DFT results

Calculations on an O atom (bonded to 4 Hf at 2.15 to 2.33 Å; 2.2 Å into the amorphous HfO2 from the interface) in a stack of amorphous HfO2/amorphous SiO2 heterostructure with r2SCAN ΔSCF on HSE06 geometries (remark: atoms' shifts narrowly missed their lab check; one small model of the interface) yield a ΔEB(O 1s) referenced to the average line position inside the a-HfO2 layer of 0.00 eV.
With HSE06 ΔSCF on r2SCAN geometries, we obtain for a vacancy of S in 2H-MoS2 (P63/mmc) (2H polytype, at the measured lattice, charge 0, atom: Mo with 5 S at 2.36 to 2.39 Å, 2.4 Å from the defect) (remark: such values missed their lab check, which had only other elements) a Mo 3d binding energy shift with respect to the pristine bulk of -0.10 eV.
Calculations on monoclinic (P21/c) Hf0.5Zr0.5O2 with Ba on 9.38% of the cation sites and compensating vacancies on 4.69% of the O sites (stress-free, one quasi-random Zr15Hf14Ba3O61 cell) with HSE (remark: not checked against measurements) yield a calculated energy gap (counting any defect levels) of 5.25 eV.
With r²SCAN, we obtain for monoclinic (P21/c) HfO2 with Eu on 12.5% of the cation sites and compensating vacancies on 3.12% of the O sites (stress-free, one quasi-random Hf28Eu4O62 cell) an average low-frequency dielectric constant at constant strain of 17.9, a lowest principal clamped static permittivity ε^S of 15.4, a middle eigenvalue of the static dielectric tensor at fixed strain of 18.4 and a largest eigenvalue of the static dielectric tensor at fixed strain of 19.9.
With r²SCAN, we obtain for an O atom (bonded to 1 Ga and 3 Zn; to 1 Ga and 2 Zn without the defect; 2.50 Å from the defect) at interstitial H (charge -1; as H on metal; nearest metals In at 1.9 Å, Zn at 2.1 Å, Ga at 2.1 Å, Zn at 2.3 Å and In at 3.1 Å) in amorphous InGaZnO4 (remark: not checked against measurements; a learned potential made the glass; usually not the lowest form at this charge; without the cell's charged background, about 0.2 eV higher per unit of positive charge; with the core hole its sign may differ) an initial-state O 1s binding energy relative to the average for oxygen in the defect-free film of 0.21 eV and an initial-state chemical shift of the O 1s XPS binding energy from the same atom's defect-free value of -0.17 eV.
With RPBE//PBE0-D3(BJ), we obtain for the gas-phase reaction CH3NCNCH3 → CH3NCN + CH3 a ΔrH(298 K) of 262.7 kJ/mol.
With r2SCAN+rVV10//rev-vdW-DF2, we obtain for NiAl(110) with a mixed Al/Ni surface termination, covered by an acac adlayer (1.64 nm² cell, acac: acetylacetonate) (remark: not checked against measurements) an adsorbate formation energy, averaged over all adsorbates at 4.3/nm², with respect to CH4(g), H2O(g) and H2(g) of 5.13 eV.
Calculations on an O atom (bonded to 4 In; 2.66 Å from the defect) at an O vacancy holding one H (charge -1; as H on metal; the missing O was bonded to 3 In; nearest metals In at 1.8 Å, In at 2.0 Å, In at 2.5 Å, Zn at 2.6 Å and In at 3.6 Å) in amorphous InGaZnO_x (In/Ga/Zn molar ratio 3/1/1) with r²SCAN (remark: not checked against measurements; a learned potential made the glass; metals trap two of the electrons, and in HSE06 such forms are almost never as stable as charge +1; without the cell's charged background, about 0.2 eV higher per unit of positive charge; with the core hole its sign may differ) yield an initial-state O 1s binding energy relative to the average for oxygen in the defect-free film of -0.02 eV and an initial-state chemical shift of the O 1s XPS binding energy from the same atom's defect-free value of -0.11 eV.
Calculations on the conversion of Ga(OH)2(NHGa(OH)2(H2O))(H2O) into Ga(OH)2(NH2)(H2O) and GaCl(OH)2(H2O) by reaction with HCl in water (in pure water, 1 M undissociated molecules, continuum solvation only) with PBE0-D3(BJ)/SMD//B3LYP-D4 (remark: checked against only a few measurements) yield a ΔrG(25 °C) of -74.9 kJ/mol.
With RPBE on rescaled r2SCAN geometries, we obtain for neutral V(Ru) in RuO2 (P42/mnm) (with pure ruthenium as the reservoir for the removed atom) (remark: not checked against measurements; run without spin, though r2SCAN would give the crystal moments) an E_f of 2.35 eV.
Calculations on the product complex of the gas-phase protolysis CoCp2 + HCOOH → Co(HCOO)Cp + CpH (spin doublet) with ωB97X-D3(BJ) yield a r(Co–C) of the scissile bond of 2.10 Å, a Mayer bond order (MBO) of the Co–C bond cleaved during the reaction of 1.08, a r(H–O) of the scissile bond of 4.25 Å, a Mayer bond order (MBO) of the H–O bond cleaved during the reaction of 0.00, a Co–O distance (bond formed in the reaction) of 1.93 Å and a Co–O Mayer BO (bond made in the reaction) of 0.77.
With r²SCAN, we obtain for Te_Si at a single Shockley stacking fault (1SSF) of type (4,2) on (0001) in SiC (P63mc) (6H polytype, Zhdanov notation read towards the Si face, charge state 0) (remark: not checked against measurements) a segregation energy at the site closest to the fault plane (negative = bound) of -0.147 eV and an E_seg at the most stable site near the fault, negative for binding of -0.180 eV.
With r2SCAN+rVV10, we obtain for the reaction SiH2Cl* → SiH* + HCl(g) (elimination from an adsorbed fragment; the group's Cl leaves with one of its own H atoms) at two bonded surface atoms (Ge-SiH2Cl and Ge-H) on otherwise hydrogen-terminated Ge(110) surface (lateral cell area of 1.36 nm²) a zero-point correction to the activation barrier of -0.13 eV and a zero-point vibrational energy (ZPVE) correction to the reaction energy for forming the separated products of -0.10 eV.
Calculations on a Zn atom (bonded to 4 O; 2.53 Å from the defect) at interstitial H (charge -1; as a hydroxyl; nearest metals Zn at 2.4 Å, Zn at 2.5 Å, Zn at 2.6 Å, Zn at 2.6 Å and Zn at 2.7 Å) in amorphous oxide of In and Zn in the atomic ratio 1:3 with LAK on r2SCAN geometries (remark: such values missed their lab check; a learned potential made the glass; it may ionize in a larger cell; metals trap two of the electrons, and in HSE06 such forms are almost never as stable as charge +1) yield a ⁶⁷Zn quadrupole coupling constant (C_Q) of -16.6 MHz.
Calculations on W diffusion via vacancies in W2N (I41/amd) (host-atom diffusion) with r²SCAN yield a relaxation volume Ω_rel of the lowest-energy state of 0.0 Å^3 and a saddle-point relaxation volume of 0.9 Å^3.
Calculations on the gas-phase reaction WCl5 + cyclo[OSiH2OSiH2OSiH2] → W(OSiH2OSiH2OSiH2Cl)Cl4 (second reactant: a molecular model of a siloxane ring of three Si; surface modeled: silica) with PW6B95-D3(BJ)//ωB97X-D3(BJ) (remark: not checked against measurements; strong spin-orbit coupling is left out) yield a 298 K activation enthalpy for the doublet channel measured from the separated-reactant asymptote of 26.2 kJ/mol.
Calculations on an O dangling bond (backed by one Si) near the interface of SiO2 on Si0.75Ge0.25(001) strained to Si (5.3 Å into the amorphous SiO2 from interface 1, total charge 0, reaction: O-H + H′2 → O-H′ + HH′) with r2SCAN+rVV10 (remark: one path at one site in one model; the reactants have a lower arrangement; the products have a lower arrangement; the same calculation in HSE06 missed its lab check) yield a reaction energy of -0.07 eV.
With transition-state theory on rev-vdW-DF2//r2SCAN+rVV10, we obtain for the reaction MoO2(acac)2 → MoO(acac)2* + O* (MoO2(acac)2 = bis(acetylacetonato)dioxomolybdenum) at a full inhibitor layer of butanethiol (bound by BuSH → C4H9S* + ½ H2; 5.9 per nm²), less one molecule per cell, on clean Mo(110) surface (surface cell area 1.54 nm², p = 10 Pa) (remark: not checked against measurements; from a constrained structure, not a true saddle; the inhibitors move aside, over an unknown barrier; the top may be a constrained point on the way into the layer; with estimated vibrations) a log10 of the first-order rate constant for reaction of the adsorbed species, in s⁻¹, at 250 °C of -13.9.
Calculations on initially bare anatase TiO2(101), after adsorbing 1.7 HBr per nm² (1.16 nm² cell) with r2SCAN+rVV10 yield a mean net atomic charge (Bader) of added Br with 1 Ti neighbors of -0.56 e and a d_Br-Ti (avg.), added Br bound to 1 Ti of 2.468 Å.
With r²SCAN, we obtain for La(Li) in trigonal LiNbO3 a Bader charge of the La atom in charge state +3 of 2.14 e and a Bader charge of the La atom in charge state +2 of 2.12 e.
Calculations on Ru self-diffusion along the (10-12)[1-210] symmetric tilt grain boundary in hcp Ru with r²SCAN (remark: this method missed its lab check; may depend on the cell's width) yield an activation energy in the easiest direction minus the bulk value of -1.62 eV.
With TASK, we obtain for Ti on Zn's site near the interface of amorphous HfO2 on amorphous InGaZn4O7 (2.0 Å into the amorphous InGaZn4O7 from interface 1) (remark: one site in one model; shallow levels aren't counted) an only stable charge state within the gap of amorphous InGaZn4O7 of 2 e.
With HSE, we obtain for the N-for-O substitution in amorphous In-Ga oxide with 1 In to every 5 Ga (O site originally coordinated by two Ga at 1.82 and 1.85 Å and one In at 2.13 Å) (remark: a learned potential made the glass; not checked against measurements, and a related check on crystals missed; a single hole may be bound too weakly; one site in one model) an Ec − ε(0/1+) of 1.55 eV, an Ec − ε(1−/0) of 1.08 eV, an ε(0/1+) − Ev of 1.48 eV and an ε(1−/0) − Ev of 1.96 eV.
Calculations on Cd adatom on freestanding O-doped divacancy graphene with 4 O atoms substituted at the vacancy edge (at the site where it adsorbs) with r2SCAN+rVV10 (remark: this method missed its lab check) yield a distance from the sheet's mid-plane of 2.85 Å.
Calculations on gaseous MoCpCl(CO)3⁻ (doublet, anion of: tricarbonylchloro(cyclopentadienyl)molybdenum) with ωB97X-D3(BJ) yield a Hirshfeld charge on Mo of 0.35 e, a net Hirshfeld charge on the C₅H₅ ligand of -0.29 e, a Hirshfeld charge on Cl of -0.47 e, a lowest sum of C and O Hirshfeld charges within one carbonyl ligand of -0.24 e, a maximum Hirshfeld ligand charge q_max(CO) of -0.17 e and a Hirshfeld ρs(Mo) of 0.37.
Calculations on the aqueous cleavage of the Si-N bond of Si(NH2)3-NHSi(OH)3 (a cluster model of silicon nitride) by HF with H3O⁺ (3 further explicit waters, etchant at 1 mol/L, its parts already together, an alternative to the lowest path found, associative path) with ωB97M-V/C-PCM//B3LYP-D4 (remark: this method missed its lab check; ωB97M-V's Si-N barriers are far below those from measured etch rates) yield a Gibbs free energy barrier at 25 °C (largest rise from the reactants or any preceding minimum) of 111.5 kJ/mol.
Calculations on the gas-phase reaction SiBr3Cl → SiBr3 + Cl with a collision-limit estimate on ωB97M(2)//PBE0-D3(BJ) with Lindemann falloff (remark: not checked against measurements) yield a log10(k_max / s⁻¹) at 300 °C in 100 Pa N2, with k_max an upper bound on the rate constant of -23.4.
Calculations on the reaction [CH3O]* + Ru(PhEt)(Et-chd) → [CH3O]Ru(PhEt)* + Et-chd (Ru(PhEt)(Et-chd) = (1-ethyl-1,4-cyclohexadiene)(ethylbenzene)ruthenium) at a full inhibitor layer of trimethoxy(propyl)silane (bound by Si(nPr)(OMe)3 → SiC5H13O2* + CH3O*; 1.7 per nm²), less one molecule per cell, on pristine (100) surface of TiN (slab cell with a surface area of 1.78 nm²) with rev-vdW-DF2//r2SCAN+rVV10 (remark: not checked against measurements; a spectator ligand has slipped on or left its metal) yield a reaction energy from the separated reactants to the adsorbed products of 1.49 eV.
Calculations on Pca2₁ HfO2 with 25% Ce on the cation sites (0 GPa, Hf24Ce8O64 quasirandom supercell, single configuration, single domain, 1-axis on the long axis, 3-axis on the polarization vector as defined from cubic fluorite) with GGA-PBEsol (remark: not checked against measurements) yield an elastic stiffness C44 of 75 GPa, an elastic stiffness C55 of 69 GPa and an elastic stiffness C66 of 98 GPa.
Calculations on the gas-phase dissociation Rh(NMe2)2⁺ → Rh(NMe2) + NMe2⁺ with ωB97M-V//ωB97X-D3(BJ) (remark: not checked against measurements; a ground state's spin is unsure; spin-contaminated; the ion is taken intact, though it has a lower isomer) yield a dissociation energy at 0 K of 4.55 eV.
Calculations on wurtzite ZnO with 25% Be on the cation sublattice (zero stress, one Zn36Be12O48 special quasirandom structure (SQS), single-domain) with HSE (remark: the same calculation in r2SCAN+rVV10 missed its lab check) yield a 31 component of the piezoelectric strain tensor d of -3.0 pm/V and a 15 component of the piezoelectric strain tensor d of -6.4 pm/V.
Calculations on the reaction [C2H3O2]* + Hf(NMe2)4 → NMe2* + [C2H3O2]Hf(NMe2)3* (Hf(NMe2)4 = tetrakis(dimethylamido)hafnium) at a full inhibitor layer of acetic acid (bound by AcOH → C2H3O2* + H*; 3.2 per nm²), less one molecule per cell, on bare C54 TiSi2(001) surface (surface cell area 1.57 nm², p = 10 Pa) with transition-state theory on rev-vdW-DF2//r2SCAN+rVV10 (remark: not checked against measurements; an unconfirmed saddle; the product can fall back, so it assumes a further step that takes 1 s; the slab has a lower form; with estimated vibrations) yield a log10 of the site-normalised net rate (s⁻¹) at 150 °C, parallel reactions not considered of -8.0, a log10 of the site-normalised net rate (s⁻¹) at 250 °C, parallel reactions not considered of -10.0 and a log10 of the site-normalised net rate (s⁻¹) at 350 °C, parallel reactions not considered of -11.4.